Compound	Symmetry	Case	Functional	Cell volume per atom [Å^3/atom]
Co2Au10InSn3	Cm	spins alternating (110) planes	HSE06 hybrid DFT	18.3
KNa$_{4}$I$_{5}$	Immm	-	AM05	36.7
TaNi$_{2}$Pd	Pmmn	-	r2SCAN meta-GGA	13.2
Cs$_{6}$H$_{2}$ClF$_{3}$	Cm	-	DFT (PBEsol)	30.0
NpSi3	P4/mmm	-	PBEsol+D3(BJ)	14.8
CdSn$_{3}$Se$_{4}$	R-3m	-	PET-OMAD-S (machine-learned potential)	25.3
Sr$_{2}$AuSb	Fm-3m	-	HSE06 hybrid DFT	30.9
CuBi	Pmma	-	rev-vdW-DF2	21.6